First-principles data

At the DFT-PBE level, intermetallic NbPt$_{2}$Al$_{3}$ (Pmc2$_{1}$, orthorhombic) shows a lowest optical phonon at the zone centre (negative if imaginary) of 37.82 cm⁻¹.

At the GFN1-xTB (tight binding) level, Ti$_{7}$CrCN$_{3}$ (C2, monoclinic) shows a shear modulus (Hill average) of 83.53 GPa, a Young's modulus (Hill average) of 221.2 GPa, a highest zone-centre vibration of the computed cell of 561.0 cm⁻¹, a Poisson's ratio (Hill average) of 0.324, a longitudinal speed of sound in a polycrystal of 7.686 km/s and a transverse speed of sound in a polycrystal of 3.922 km/s.

At the LDA (VWN) level, Ag2AlIn (Pmm2) shows a density of states within about 0.4 eV of the Fermi level of 0.298 states/eV per atom.

At the DFT-PBE level, C substituting for As in TaAs (P-6m2) (under +1.5% of biaxial strain in the (0001) plane, 12.5% C) shows a density of states within about 0.4 eV of the Fermi level of 0.345 states/eV per atom.

According to HSEsol, a nanosheet of GeSb$_{2}$Te$_{4}$ (R3m, rhombohedral) (thickness 1 layer) has a computed band gap of 0.65 eV.

At the revPBE+D3(BJ) level, a sheet of In2SeS (P-3m1) (2 layers) shows an ionization energy of 5.89 eV.

At the DFT-PBEsol level, the NdCo₂Ge₂(101) surface (I4/mmm) (7.3 Å film) (remark: not the ground state) shows a surface energy of 1.74 J/m2.

At the DFT-PBEsol level, HfZrTi2N4 (R-3m) (remark: doubtful: it includes the strain energy of another functional's geometry) shows an energy of formation of -1.92 eV/atom.

At the DFT-PBE level, a (11$\bar{2}$0)-oriented surface of NaYO$_{2}$ (sodium yttrium oxide) (R$\bar{3}$m, rhombohedral) (film thickness 5.1 Å) shows an electron affinity of 1.95 eV.

At the DFT-PBE level, V$_{Al}^{0}$ in LaAlO$_{3}$ (lanthanum aluminum oxide) (I4/mcm, tetragonal) (supercell size: 40 atoms) shows a mean outward shift of the defect site's first shell of neighbours of 0.124 Å and a largest shift of a host atom of 0.168 Å.

According to DFT (LDA), SiGeCOS (Cc) (remark: doubtful: it includes the strain energy of another functional's geometry) has an energy of mixing from Ge2COS and Si2COS in the Cc structure of 11.94 meV/atom.

At the DFT-HSE06 level, a nanosheet of Bi$_{2}$Sb$_{4}$Te$_{9}$ shows a computed band gap of 1.07 eV.